Calculated properties

Compound & Symmetry & Case & Method & Remark & Result \\
\hline
Y2Al & Pnma & r2SCAN structure, axes b < a < c & LAK + Boltzmann transport with a constant relaxation time & the same calculation in r2SCAN missed its lab check on Hall coefficients for a constant mean free path & 295 K ordinary Hall coeff. (low field, B along a, − for electrons, + for holes) -0.053 ×10⁻¹⁰ m³/C; ordinary R_H at 295 K (H ∥ b, low-field limit, negative if electron-like) 2.96 ×10⁻¹⁰ m³/C; low-field ordinary R_H (295 K, H ∥ c) -7.41 ×10⁻¹⁰ m³/C; ordinary ⟨R_H⟩ (295 K, B → 0, orientation average) -1.50 ×10⁻¹⁰ m³/C \\
TiN (100), bare & - & reaction Mo(NMe2)4 → C8H23MoN4* + H* (by C-H scission, on the surface's metal atoms; Mo(NMe2)4 = tetrakis(dimethylamido)molybdenum) at a full inhibitor layer of butanethiol (bound by BuSH → C4H9S* + ½ H2; 5.6 per nm²), 1.78 nm² of surface per supercell & optB88-vdW//r2SCAN+rVV10 & not checked against measurements; from a constrained structure, not a true saddle; its electronic state is in doubt; the reference layer relaxed to a lower form & transition-state energy relative to the separated reactants 5.68 eV; E_TS − E_IS, with the adsorbed state as initial state (IS) 6.49 eV; increase in TS energy caused by the inhibitor, relative to the uninhibited surface, each at its best site 8.36 eV \\
CH2C(O)O* + O* → CHC(O)O* + OH* step on the (111) surface of Rh & - & - & optB88-vdW//rev-vdW-DF2 & not checked against measurements & ΔE_rxn (species adsorbed separately) 0.60 eV \\
gas-phase dissociative ionization e⁻ + RuCp(CO) → RuCp + CO⁺ + 2 e⁻ & - & - & B2GP-PLYP-D3(BJ)//ωB97X-D3(BJ) & not checked against measurements & 0 K thermochemical threshold energy 16.51 eV \\
amorphous mixed oxide of indium, gallium and zinc in the atomic proportions 1:3:6 & - & Ga atom (neighbours O at 1.82, 1.84, 1.85 and 1.89 Å; nearest metal Zn at 2.85 Å; 2.38 Å from the defect) at interstitial H (charge +1; as a hydroxyl; nearest metals Ga at 2.4 Å, Zn at 2.4 Å, Ga at 2.6 Å, In at 2.9 Å and Ga at 3.1 Å) & DFT-r2SCAN & not checked against measurements; a learned potential made the glass; without the cell's charged background, about 0.2 eV higher per unit of positive charge; with the core hole its sign may differ & Ga 1s binding energy shift in the initial-state approximation, relative to the Ga mean in the pristine film 0.05 eV; Ga 1s BE shift (initial state only, same atom, defective minus pristine) 0.51 eV \\
(101) face of alpha-cristobalite SiO2 carrying 4.9 hydroxyls per square nanometre as single silanols & - & C atom (in C12H34N4Zr; bonded to 2 H, N and C; one of 4 alike) of reacted Zr(NEtMe)4 (turned into C12H34N4Zr (with H2 from the slab, on O)), adsorbate coverage of 0.61 per nm² & r2SCAN+rVV10 & other products may be lower & d(C–H) 1.10 angstrom; d(C–N) 1.46 angstrom; C-C bond distance 1.53 angstrom; height h above the top non-H atom of the adsorbate-free slab 2.8 angstrom \\
amorphous In-Ga oxide (In:Ga = 1:1) & - & O atom (bonded to 2 In and 1 Ga; to 2 In and 2 Ga without the defect; 3.89 Å from the defect) at interstitial H (charge -1; as H on metal; nearest metals Ga at 1.8 Å, In at 2.0 Å, In at 2.7 Å, In at 3.1 Å and In at 3.4 Å) & DFT-r2SCAN & such values missed their lab check; a learned potential made the glass; usually not the lowest form at this charge; includes a lasting rearrangement of the glass; the sign means little, as η is near 1 & electric quadrupole coupling constant C_Q of the O-17 nucleus 3.62 MHz; quadrupole asymmetry parameter η 0.98 \\
gas-phase reaction Si(CH3)3(N(CH3)2) + Si(O)(OSiH3)3 → Si(CH2)(CH3)2(N(CH3)2) + Si(OH)(OSiH3)3 & - & second reactant: a molecular model of a non-bridging oxygen, which is an Si-O radical; surface modeled: silica & ωB97X-D3(BJ) & - & ΔS‡ (298 K, 1 bar, doublet path, vs. separated reactants) -237.6 J/(mol K); zero-point vibrational energy contribution to the enthalpy of activation from separated reactants along the doublet path -1.2 kJ mol⁻¹ \\
CaHfO3 crystallized in a perovskite lattice & - & film orientation: (001), biaxial strain: -3%, SG: P21/m, axes: pseudocubic, a ≤ b & r2SCAN+rVV10 & not checked against measurements & unit-cell dimension a 3.857 angstrom; unit-cell dimension b 3.857 angstrom; c 4.061 angstrom; unit-cell volume per formula unit (V/Z) 60.39 Å3; mean interoctahedral B–X–B bond angle 144.5 °; maximum deviation of the cell angles from 90° 1.9 ° \\
Pca2₁ ZrO2 with 12.5% In on cation sites, compensated by vacancies on 3.12% of O sites & - & stress-free, one Zr28In4O62 SQS, homogeneous ferroelectric reversal, oxygen shifting across the cation planes via the Pbcm phase & DFT-PBEsol & the same calculation in r2SCAN+rVV10 missed its lab check; real films switch at far lower fields & intrinsic E_c from the steepest slope of the path (forward) 14.0 MV/cm; intrinsic E_c from the steepest slope of the path (backward) 14.0 MV/cm \\
clean W(110) surface & - & full inhibitor layer of 1-hexene (bound by BuCHCH2 → C6H11* + ½ H2), grafting density 3.4 molecules/nm², 1.48 nm² simulation cell & r2SCAN+rVV10 & this method missed its lab check on layers' densities and losses & mean energy of reaction per molecule -1.80 eV; reaction energy of putting back the most weakly held molecule -0.50 eV \\
one Ta atom on a substrate-free 1H-MoS2 single layer with an isolated S vacancy in the upper atomic plane of S & - & - & RPBE on r2SCAN+rVV10 geometries & the same calculation in r2SCAN+rVV10 missed its lab check; a lower state that displaces an atom of the sheet isn't counted & depth of the deepest binding site below the free-atom energy (positive if bound) 5.28 eV; lowest-energy-site energy with respect to an adatom on the pristine monolayer -2.97 eV \\
hydrolysis of the Si–O bond in the SiO2 cluster model Si(OH)3-OSiF3 by H2O in aqueous solution & - & associative reaction in pure water with 3 more waters included explicitly & ωB97M-V/SMD//B3LYP-D4 & this method missed its lab check & activation free energy at 25 °C (largest rise from the reactants or any earlier minimum) 73.5 kJ mol⁻¹; log10 of the Eyring rate constant per bond (s⁻¹) in pure water at 25 °C -0.1 \\
B4 zinc oxide & - & B replacing Zn, charge state +1, free-carrier scattering neglected, defect concentration 1 × 10²⁰ cm⁻³ & r2SCAN + T-matrix and Boltzmann transport & this method missed its lab check on dopants that give free carriers; the defect's scattering is probably a little low; the longest shear waves are probably too slow & mean defect scattering rate of 0.5 THz phonons 0.070 ns⁻¹; mean defect scattering rate of 1 THz phonons 0.76 ns⁻¹ \\
GaP & - & Si_Ga–V_P center, lowest formation energy configuration for each q & DFT-HSE06 & not checked against measurements & P_min (q = 0), lowest principal value of the elastic dipole tensor P_ij (P > 0 for expansion) -18.4 eV; P_2 (q = 0), elastic dipole tensor eigenvalue with P_1 ≤ P_2 ≤ P_3 (positive for expansion) -7.9 eV; highest principal component of the elastic dipole tensor, P_max (charge state 0, positive for expansion of the host) 1.8 eV \\
CH3CH2CH2* → CH3CH2CH* + H* on Si-terminated HfSi(210) (b < c < a) & - & - & harmonic transition-state theory on r2SCAN+rVV10//rev-vdW-DF2 & the same calculation in rev-vdW-DF2 missed its lab check on barriers & lg(k_fwd/s⁻¹) at 200 °C 7.0; lg(k_fwd/s⁻¹) at 300 °C 8.0; lg(k_fwd/s⁻¹) at 400 °C 8.7; log10 of the reverse rate constant in s⁻¹ at 300 °C, per site at unit coverages 3.7 \\
freestanding (-111)-oriented monoclinic ZrO2 (P21/c) thin film with a thickness of 5 cation layers & - & HCl coverage of 3 per 44 Å² on each side & one-shot HSE06 on r2SCAN+rVV10 orbitals and geometries & this method missed its lab check; sensitive to the arrangement of H; the k-mesh can miss a band edge & IP (bulk VBM, average of both sides) 9.50 eV \\
SiN* dissociation to N* + Si* over Si-terminated NiSi2(111) & - & - & harmonic transition-state theory on optB88-vdW//rev-vdW-DF2 & the same calculation in rev-vdW-DF2 missed its lab check on barriers; the surface itself rearranges & lg(k_fwd/s⁻¹) at 200 °C 1.2; lg(k_fwd/s⁻¹) at 300 °C 3.2; lg(k_fwd/s⁻¹) at 400 °C 4.6; log10 of the reverse rate constant in s⁻¹ at 300 °C, per site at unit coverages 8.7 \\
the gas-phase dissociation AlCl(OMe) → AlCl + OCH3 & - & - & PBE0-D3(BJ)//ωB97X-D3(BJ) & not checked against measurements & bond dissociation energy (BDE) at 0 K 2.75 eV \\
ferroelectric o-phase (Pca21) Hf0.5Zr0.5O2 (001) layer between two grounded Pt (111) contacts & - & 8 cation planes thick, ordered alloy, fcc Pt strained to fit the film, abrupt single-domain model, polarization counted from cubic fluorite, polarized from bottom to top, with one O moved from the film's outermost layer into the electrode at the top interface, one per 53 Å², neutral cell & RPBE on r2SCAN+rVV10 geometries & not checked against measurements; the electrode is strained by up to 5.7%; an unfinished lab check has two electrodes in the wrong order & energy to transfer that O atom into the electrode 3.75 eV \\
amorphous phase of TiO2 & - & reaction Ti-O + H2 → Ti-H + H-O of one molecule with one Ti-O bond, at the saddle point of the reaction at a single typical 1.92 Å bond, target Ti 6-fold coordinated by O, leaving O 3-fold by Ti at 97° and 155° to the bond & r2SCAN+rVV10 & a learned potential made the glass; other bonds change too; reducing the cations instead may be far more favourable; the attacked bond doesn't fully break & QTAIM charge of the attacked Ti center 2.19 e; partial charge (Bader) on the leaving O -1.22 e; Bader effective charge of the attacking H atom from the molecule -0.41 e; net atomic charge of the transferred H from Bader analysis 0.60 e \\
electron-induced breakup of a free Mo(O)H2 molecule into structurally rearranged MoH2⁺, a neutral oxygen atom and 2 outgoing electrons & - & - & CCSD(T)//ωB97X-D3(BJ) & not checked against measurements; a large triples correction & 0 K thermochemical threshold energy 13.58 eV \\
C2LaNi & Amm2, #38 & r2SCAN-optimized geometry with lattice parameters a < b < c & r2SCAN+SOC + Boltzmann transport with a constant relaxation time & the same calculation in r2SCAN missed its lab check on Hall coefficients for a constant mean free path; a component's sign depends on the scattering that is assumed; so anisotropic that a polycrystal's value can lie far from the mean & 295 K ordinary Hall coeff. (low field, B along a, − for electrons, + for holes) 5.08 ×10⁻¹⁰ m³/C; ordinary R_H at 295 K (H ∥ b, low-field limit, negative if electron-like) -0.258 ×10⁻¹⁰ m³/C; low-field ordinary R_H (295 K, H ∥ c) -0.725 ×10⁻¹⁰ m³/C; ordinary ⟨R_H⟩ (295 K, B → 0, orientation average) 1.36 ×10⁻¹⁰ m³/C \\
surface step SiCH3* + H* → CH4* + Si* over Si-terminated TaSi2(10-12) & - & - & harmonic transition-state theory on r2SCAN+rVV10//rev-vdW-DF2 & the same calculation in rev-vdW-DF2 missed its lab check on barriers & log₁₀(k_1/s⁻¹), forward step, per site with θ = 1 for each adsorbed reactant, T = 200 °C -11.5; log₁₀(k_1/s⁻¹), forward step, per site with θ = 1 for each adsorbed reactant, T = 300 °C -7.1; log₁₀(k_1/s⁻¹), forward step, per site with θ = 1 for each adsorbed reactant, T = 400 °C -4.1; log10 of the reverse rate constant in s⁻¹ at 300 °C, per site at unit coverages -3.4 \\